Formula; Case; Theory; Remark; Result
pristine Ta(110); "surface Ta atom (bonded to 10 Ta, and to N of the adsorbate; 0.1 Å above the adsorbate-free surface's top heavy atom; one of 2 alike) beside the adsorbed product of the step N2H4 → NHNH2* + H* (N2H4 dissociates at a bond to H), surface concentration Γ = 0.81 nm⁻²"; RPBE ΔSCF on r²SCAN+rVV10 geometries; the product may have lower forms; "EB(Ta 4f7/2) (EF = 0, calibrated to one experimental line) 21.99 eV; Ta 4f7/2 chemical shift referenced to the substrate's own Ta 4f7/2 line 0.42 eV"
bare cubic TaN(100), distorted; "surface Ta atom (bonded to 5 N, and to Cl of the adsorbate; 0.5 Å below the adsorbate-free surface's top heavy atom; one of 2 alike) beside reacted SOCl2 (split into OS (on Ta) and 2 × Cl (on Ta)), coverage 0.65 per nm²"; r²SCAN ΔSCF on r²SCAN+rVV10 geometries; "its lab check passed, but had no case like this; the thin slab distorts; the surface is metastable, as it has a lower form; the slab is probably too thin, so it may be 0.4 eV off; its calibration, in a metal, may not carry over; other products may be lower"; EB(Ta 4f7/2) (EF = 0, calibrated to one experimental line) 24.12 eV